First-principles data

With LAK on r2SCAN geometries, we obtain for an O atom (bonded to 1 In, 1 Ga and 1 Zn at 1.89 to 2.04 Å) in low-density non-crystalline InGaZnO4 (mass density 4.75 g/cm³) (pristine, quenched model 7) (remark: such values missed their lab check; a learned potential made the glass; the sign means little, as η is near 1) a C_Q (e²qQ/h) of ¹⁷O of -3.44 MHz.